{"compound": "LaMgGa", "space_group": "P-62m", "method": "DFT-r2SCAN", "density [g/cm³]": 5.03, "formation energy with respect to competing phases [meV per atom]": -45, "atomization energy per atom [eV per atom]": 3.38, "electronic DOS g(EF) [per eV per atom]": 0.15}
{"compound": "Mn2Ni2GeSi", "space_group": "Pmc21", "method": "DFT-r2SCAN", "density [g/cm³]": 7.23, "formation energy with respect to competing phases [meV per atom]": 3, "atomization energy per atom [eV per atom]": 4.47, "electronic DOS g(EF) [per eV per atom]": 0.33}
{"compound": "Rb2LiAlF6", "space_group": "Fm-3m, No. 225", "method": "DFT-r2SCAN", "density [g/cm³]": 4.02, "formation energy with respect to competing phases [meV per atom]": 20, "atomization energy per atom [eV per atom]": 4.64}
{"compound": "NiAuTe2", "space_group": "P-3m1, No. 164", "system": "no spin", "method": "DFT-r2SCAN", "density [g/cm³]": 9.86, "atomization energy per atom [eV per atom]": 3.17, "electronic DOS g(EF) [per eV per atom]": 0.62}
{"compound": "Rh4Sn", "space_group": "I4/m, No. 87", "method": "DFT-PBE", "density [g/cm³]": 11.60, "formation energy with respect to competing phases [meV per atom]": 12, "atomization energy per atom [eV per atom]": 5.41, "electronic DOS g(EF) [per eV per atom]": 0.94}
{"compound": "AcIBr2", "space_group": "P21/m", "method": "rev-vdW-DF2", "density [g/cm³]": 6.03, "formation energy with respect to competing phases [meV per atom]": -5}
{"compound": "Hg3BeTe2Cl4", "space_group": "Cc, No. 9", "method": "r2SCAN+rVV10", "density [g/cm³]": 5.99, "formation energy with respect to competing phases [meV per atom]": 5, "atomization energy per atom [eV per atom]": 2.53}
{"compound": "LiTiRuO4", "space_group": "Imm2, No. 44", "method": "DFT-r2SCAN", "density [g/cm³]": 5.09, "formation energy with respect to competing phases [meV per atom]": 49, "atomization energy per atom [eV per atom]": 5.68}